{"formula": "monoclinic ordered PtS0.75Se1.25", "sg": "Pm, #6", "case": "2D sheet, 1-layer", "xc": "DFT (LDA)", "remark": "doubtful: it includes the strain energy of another functional's geometry", "formation energy per atom [eV per atom]": -0.38}
{"formula": "antifluorite Mg2Ge", "sg": "Fm-3m", "xc": "DFT-PBEsol", "cell volume per atom [Å3/atom]": 21.5}
{"formula": "orthorhombic FeAsO4", "sg": "Pmn2_1, #31", "xc": "DFT-PBEsol", "remark": "not the ground state", "net spin moment [μB per atom]": 0.83}
{"formula": "trigonal Mo2C", "sg": "P-31m, #162", "case": "substitutional cobalt impurity at the molybdenum site (Co_{Mo}), 1-in-18 replacement", "xc": "DFT (r2SCAN)", "N(E) within ~0.4 eV of EF [states/eV per atom]": 0.624}
{"formula": "Mg2FeCo3", "sg": "R-3m", "case": "Ni substituting for Co, 1 in 12", "xc": "DFT-PBEsol", "ΔE_sub [eV]": -0.24}
{"formula": "rhombohedral SnAs", "sg": "R3m, #160", "case": "2D sheet, 2 layers thick", "xc": "HSE06+D3(BJ)", "electron affinity χ [eV]": 4.19}
{"formula": "tetragonal LiSr2RuO6", "sg": "I4/m, #87", "xc": "DFT-PBEsol", "remark": "doubtful", "arithmetic mean of the Voigt and Reuss shear moduli [GPa]": 36.91, "Young's modulus (Voigt–Reuss–Hill average) [GPa]": 98.29, "elastic constant C11 [GPa]": 174.7, "elastic constant C12 [GPa]": 51.77, "elastic constant C13 [GPa]": 73.64, "elastic constant C33 [GPa]": 130.1}
{"formula": "Pb3S2Te", "sg": "C2/c", "case": "(010) surface, 19.5 Å film", "xc": "hybrid DFT (HSE06)", "electron affinity χ [eV]": 4.10}
{"formula": "(10-11) trigonal SrMg2As2 surface", "sg": "P-3m1, #164", "case": "film thickness 6.8 Å", "xc": "DFT-PBEsol", "electron affinity χ [eV]": 2.40}
{"formula": "tetragonal SrHfO3", "sg": "I4/mcm", "case": "Mn substituting for Hf, 1 in 6", "experiment": "undoped SrHfO3 (cubic perovskite, Pm-3m): band gap 6.1 eV", "xc": "hybrid DFT (HSE06)", "calculated largest energy gap near the Fermi level [eV]": 3.278, "calculated energy gap between occupied and unoccupied states [eV]": 3.278, "total magnetic moment per cell [μ_B]": 3, "maximum local spin moment [μ_B]": 2.758}
{"formula": "Bi2STeI2", "sg": "Pm", "case": "sheet, 3 layers", "xc": "rVV10", "cleaving energy [J m⁻²]": 0.33}
{"formula": "orthorhombic W2Ir5Pt", "sg": "Amm2, #38", "case": "neutral tungsten vacancy (V_{W}) (site 2 of 2), 32-atom host supercell, chemical potentials taken from the elemental phases", "xc": "hybrid DFT (HSE06)", "remark": "doubtful: it includes the strain energy of another functional's geometry", "formation enthalpy [eV]": 2.09}
{"formula": "trigonal NiCuSb2", "sg": "P-3m1, #164", "xc": "MACE-MPA-0 (machine-learned potential)", "formation energy per atom [eV per atom]": -0.14}
{"formula": "Ta2Fe3Ga", "sg": "P63/mmc", "xc": "DFT (r2SCAN)", "formation energy per atom [eV per atom]": -0.20}
{"formula": "tetragonal Pd10Pb2BiSb", "sg": "I4/mmm, #139", "xc": "DFT (LDA)", "calculated E_gap [eV]": 0.00}
{"formula": "tetragonal LaYAgZn", "sg": "P4mm, #99", "case": "substitutional strontium impurity at the yttrium site (Sr_{Y}), 1-in-8 replacement", "xc": "PET-OMat-S (machine-learned potential)", "ΔE_sub [eV]": 0.49}
{"formula": "hexagonal Y5Sn3", "sg": "P6_3/mcm, #193", "case": "substitutional lanthanum impurity at the yttrium site (La_{Y}) (15-fold site), 1-in-20 replacement", "xc": "BEEF-vdW", "remark": "doubtful: it includes the strain energy of another functional's geometry", "ΔE_sub [eV]": 0.18}
{"formula": "tetragonal Mg2Pt6B", "sg": "P4/mmm, #123", "case": "neutral platinum-on-magnesium antisite defect (Pt_{Mg}), 36-atom host supercell", "xc": "DFT (r2SCAN)", "N(E) within ~0.4 eV of EF [states/eV per atom]": 0.564}
{"formula": "orthorhombic ordered SnSe1.5Te0.5", "sg": "Pmn2_1, #31", "xc": "PET-OMAD-S (machine-learned potential)", "remark": "doubtful: it includes the strain energy of another functional's geometry", "formation energy per atom [eV per atom]": -0.27}
{"formula": "ilmenite-type ZnGeO3", "case": "substitutional tellurium impurity at the zinc site (Te_{Zn}), 1-in-8 replacement", "xc": "r2SCAN+SOC", "ΔE_sub [eV]": 6.26}
{"formula": "cubic Nb6GaGe", "sg": "Pm-3, #200", "xc": "DFT (r2SCAN)", "N(E) within ~0.4 eV of EF [states/eV per atom]": 1.116, "alloy formation enthalpy from the Pm-3n parent compounds Nb3Ge and Nb3Ga [meV atom⁻¹]": -0.104}
{"formula": "trigonal Pd2In3", "sg": "P-3m1, #164", "case": "substitutional cobalt impurity at the palladium site (Co_{Pd}), 1-in-12 replacement", "xc": "DFT (r2SCAN)", "N(E) within ~0.4 eV of EF [states/eV per atom]": 0.301}
{"formula": "tetragonal Y2Rh3GaGe4", "sg": "P-4m2, #115", "case": "substitutional cadmium impurity at the gallium site (Cd_{Ga}), 1-in-4 replacement", "xc": "DFT (r2SCAN)", "a-axis length [angstrom]": 4.174, "c [angstrom]": 10.32, "mean dopant–neighbour distance over the 4 closest atoms [angstrom]": 2.650, "relative change in volume per atom [%]": 0.817}
{"formula": "Hf4AlP", "sg": "I422", "case": "(100) surface, 13.1 Å film", "xc": "HISS", "calculated E_gap [eV]": 0.00}
{"formula": "monoclinic Li2TlAsSeS3", "sg": "Cm, #8", "xc": "SevenNet-0 (machine-learned potential)", "remark": "doubtful: it relaxed to a cell whose proportions differ from the given one's by over 8%", "cell volume per atom [Å3/atom]": 23.7}
{"formula": "Ga4S3Te3", "sg": "Cm", "case": "sheet, 1 layer", "xc": "mBEEF", "N(E) within ~0.2 eV of EF [states/eV per atom]": 0.135}
{"formula": "YInSe3", "sg": "P21/m", "xc": "DFT (r2SCAN)", "cell volume per atom [Å3/atom]": 31.0}
{"formula": "Hf2ZrN", "sg": "Cmmm", "case": "(100) surface, 4.8 Å film", "xc": "r2SCAN+SOC", "work function φ [eV]": 3.97}
{"formula": "tetragonal Sc2TiNbGe2", "sg": "P-4m2, #115", "case": "substitutional yttrium impurity at the scandium site (Y_{Sc}), 1-in-8 replacement", "xc": "DFT (r2SCAN)", "N(E) within ~0.4 eV of EF [states/eV per atom]": 0.690}
{"formula": "(101) tetragonal Al8Si surface", "sg": "I4/mmm, #139", "case": "film thickness 14.4 Å", "xc": "HSE12", "remark": "doubtful", "N(E) within ~0.2 eV of EF [states/eV per atom]": 0.373}
{"formula": "monoclinic ordered Hg0.6Zn0.4Te", "sg": "C2, #5", "xc": "r2SCAN+D3(BJ)", "formation energy per atom [eV per atom]": -0.31}
{"formula": "trigonal In4N3P", "sg": "P3m1, #156", "case": "neutral phosphorus vacancy (V_{P}), 32-atom host supercell, chemical potentials taken from the elemental phases", "xc": "hybrid DFT (HSE06)", "remark": "doubtful: it includes the strain energy of another functional's geometry", "formation enthalpy [eV]": 0.43}